First-principles data

We ran r2SCAN+U on CsTlNpBr6 in P-31c and found that its absolute local spin moment on Np including SOC is 2.84 μB and its total spin mag. moment incl. SO coupling is 2.88 μB per formula unit.

We ran r2SCAN on Al3RhY in Pnma and found that its spectral width of the indefinite-permittivity range is 0.00 eV and its average imaginary part of the interband relative permittivity (800–2500 nm) is 39.

When Zn15Cr in P-6m2 is calculated with r2SCAN, the Cr 3d orbital occupancy per atom is 5.4, the Cr 3d-band center vs. EF (occupied states) is -2.11 eV, the Zn 3d orbital occupancy per atom is 10 and the Zn 3d-band center vs. EF (occupied states) is -8.07 eV.

When ZnCu5P in P4/mmm is calculated with r2SCAN, the elastic modulus c11 is 208 GPa, the elastic modulus c12 is 83.3 GPa, the elastic modulus c13 is 123 GPa, the elastic modulus c33 is 171 GPa, the elastic modulus c44 is 65.6 GPa and the elastic modulus c66 is 43.7 GPa.

We ran r2SCAN+rVV10 on tetragonal SnK2Cl6 and found that its zz component of the K electric-field-gradient tensor in its principal axis system is 1.18 ×10²¹ V/m², its asymmetry parameter of the electric field gradient at K is 0.22, its size of the K NMR quadrupolar coupling CQ is 1.71 MHz, its maximum potassium nuclear quadrupole resonance (NQR) frequency is 0.864 MHz, its zz component of the Sn electric-field-gradient tensor in its principal axis system is 1.61 ×10²¹ V/m² and its asymmetry parameter of the electric field gradient at Sn is 0.00.

When Ni2LuGe2 in I4/mmm is calculated with r2SCAN, the volume per atom is 15.4 A^3/atom.

When ZnPdRuSc in Pmmm is calculated with r2SCAN, the ε2^inter(3 eV) is 17 and the ε2^inter(5 eV) is 8.0.

We ran r2SCAN+rVV10 on C19H13N3 in P-1 and found that its hole mass 2° off [1−10] is 2.6 m0 and its hole mass 18° off [110] is 35 m0.

When Sc2GeTe in P63/mmc is calculated with r2SCAN, the average imaginary part of the interband relative permittivity (800–2500 nm) is 13.

We ran r2SCAN on AuGe2 in C2/c (remark: metallic, and in good metals electrons carry most of the heat) and found that its carrier thermal conductivity LσT at 300 K calculated with PBEsol is 45 W/m-K, its B/G is 4.36, its longitudinal speed of sound is 3.28 km s⁻¹, its S-wave velocity VS is 1.38 km s⁻¹, its average acoustic velocity is 1.56 km s⁻¹, its TD is 164 K and its minimum lattice thermal conductivity κ_min is 0.42 W/m-K.

We ran r2SCAN on ordered Ta2.5Nb2.5Rh in C2/m and found that its volume per atom is 17.2 A^3/atom.

We ran r2SCAN on SnCu3La2 in Fmmm and found that its electronic DOS at the Fermi energy is 0.69 per eV per atom.

We ran r2SCAN on beta-NH4LiSO4 in Pna2_1 and found that its a-axis hole effective mass is 6.7 m0, its effective hole mass parallel to b is 25 m0 and its hole effective mass along c is 28 m0.

We ran r2SCAN on IrSc2BiO8 in Cmmm and found that its shear modulus G is 83.0 GPa, its Young's modulus is 216 GPa, its Poisson's ratio ν is 0.30, its crystallographic density Dx is 7.01 g/cm3, its hydrostatic bulk modulus is 176 GPa and its AU is 2.2.

When FeSrPoO6 in C2 is calculated with r2SCAN+U, the absolute local spin moment on Fe including SOC is 3.34 μB and the total spin mag. moment incl. SO coupling is 4.00 μB per formula unit.

We ran r2SCAN on CuPdLa in P-6m2 and found that its ε2^inter(3 eV) is 13 and its ε2^inter(5 eV) is 6.9.